{"compound": "alpha-Ga2O3", "space_group": "R-3c", "system": "Mn on Ga's site, charge +1, 3 unpaired electrons, no free-carrier scattering, 1e20 defects/cm³, 300 K, relaxation-time approximation", "method": "PBEsol (partly with r2SCAN force constants) + T-matrix and Boltzmann transport", "remark": "the same calculation in r2SCAN missed its lab check on dopants that give free carriers; the defect's scattering is probably a little low; leaves out scattering by the defect's spin or reorientation", "phonon frequency (below which 50% of the heat is carried) [THz]": 2.5, "phonon mean free path (below which 50% of the heat is carried) [nm]": 66}
{"compound": "monoclinic hafnia", "space_group": "P2₁/c, no. 14", "system": "N_{O} defect, threefold O site, charge +4, 1 unpaired electron, N relaxed off the site, like an interstitial beside a vacancy, no free-carrier scattering, 1e20 defects/cm³, 300 K, relaxation-time approximation", "method": "r2SCAN + T-matrix and Boltzmann transport", "remark": "this method missed its lab check on dopants that give free carriers; the defect's scattering is probably a little low; leaves out scattering by the defect's spin or reorientation; the host's anharmonic force constants fit less well than usual", "phonon frequency (below which 50% of the heat is carried) [THz]": 2.0, "phonon mean free path (below which 50% of the heat is carried) [nm]": 37}
{"compound": "InN (indium nitride)", "system": "As_{N} defect, neutral, 1e20 defects/cm³, 300 K, relaxation-time approximation", "method": "r2SCAN + T-matrix and Boltzmann transport", "remark": "this method missed its lab check", "phonon frequency (below which 50% of the heat is carried) [THz]": 2.5, "phonon mean free path (below which 50% of the heat is carried) [nm]": 190}
{"compound": "ZnSe (zinc selenide)", "system": "Feᵢ defect, charge +1, 3 unpaired electrons, no free-carrier scattering, 1e20 defects/cm³, 300 K, relaxation-time approximation", "method": "HSE06 (partly with r2SCAN force constants) + T-matrix and Boltzmann transport", "remark": "the same calculation in r2SCAN missed its lab check on dopants that give free carriers; the defect's scattering is probably a little low; leaves out scattering by the defect's spin or reorientation", "phonon frequency (below which 50% of the heat is carried) [THz]": 1.3, "phonon mean free path (below which 50% of the heat is carried) [nm]": 100}
{"compound": "InP (indium phosphide)", "system": "Sr_{In} defect, charge -1, no free-carrier scattering, 1e20 defects/cm³, 300 K, relaxation-time approximation", "method": "r2SCAN + T-matrix and Boltzmann transport", "remark": "this method missed its lab check on dopants that give free carriers; the defect's scattering is probably a little low", "phonon frequency (below which 50% of the heat is carried) [THz]": 1.7, "phonon mean free path (below which 50% of the heat is carried) [nm]": 180}
{"compound": "bixbyite indium(III) oxide", "system": "Mo_{In} defect, C2-symmetric In site, charge +2, 1 unpaired electron, no free-carrier scattering, 1e20 defects/cm³, 300 K, relaxation-time approximation", "method": "HSE06 (partly with r2SCAN force constants) + T-matrix and Boltzmann transport", "remark": "the same calculation in r2SCAN missed its lab check on dopants that give free carriers; the defect's scattering is probably a little low; leaves out scattering by the defect's spin or reorientation", "phonon frequency (below which 50% of the heat is carried) [THz]": 1.4, "phonon mean free path (below which 50% of the heat is carried) [nm]": 120}
{"compound": "wurtzite ZnO", "space_group": "P63mc", "system": "interstitial C, charge +1, 1 unpaired electron, no free-carrier scattering, 1e20 defects/cm³, 300 K, relaxation-time approximation", "method": "HSE06 (partly with r2SCAN force constants) + T-matrix and Boltzmann transport", "remark": "the same calculation in r2SCAN missed its lab check on dopants that give free carriers; the defect's scattering is probably a little low; leaves out scattering by the defect's spin or reorientation; from a small supercell, whose images affect the defect strongly; rough, as an atom is too loosely held to be harmonic", "phonon frequency (below which 50% of the heat is carried) [THz]": 1.7, "phonon mean free path (below which 50% of the heat is carried) [nm]": 170}
{"compound": "Si (silicon)", "system": "Pdᵢ defect, neutral, 1e20 defects/cm³, 300 K, relaxation-time approximation", "method": "PBEsol (partly with r2SCAN force constants) + T-matrix and Boltzmann transport", "remark": "the same calculation in r2SCAN missed its lab check; rough, as an atom is too loosely held to be harmonic", "phonon frequency (below which 50% of the heat is carried) [THz]": 3.0, "phonon mean free path (below which 50% of the heat is carried) [nm]": 130}